Calculated properties

We ran DFT-PBE on B2 CoZr and found that its density of states within about 0.2 eV of the Fermi energy is 0.871 states/eV per atom, its average band velocity magnitude at EF is 3.943 10⁵ m/s, its spin polarization P close to the Fermi level is 26.61 % and its largest atomic spin magnetic moment is 1.048 μB.

We ran DFT-PBEsol on Ni9Pt2Pd (P4/mmm) and found that its density of states within about 0.4 eV of the Fermi energy is 1.517 states/eV per atom, its spin polarization P close to the Fermi level is -62.60 % and its largest atomic spin magnetic moment is 0.771 μB.